r²SCAN predicts that PtCu2(0 0 1) (I41/amd) (5.6 Å film) has a surface energy of 1.9 J/m2.